Computed values

[HSE06] near-interface W_Zn plus H in an a-HfO₂/a-InGaZn₄O₇ stack, 0.3 Å from interface 1 on the amorphous HfO₂ side (remark: one site in one model; one charge is only metastable; the passivant doesn't stay bonded at the defect; includes a wider rearrangement of the stack; this method missed its lab check): transition level above valence band of amorphous InGaZn4O7 (+4/+3) = 3.67 eV